Calculated properties

CdGeO6Te (P312, no. 149); DFT (PBEsol); bulk modulus 130 GPa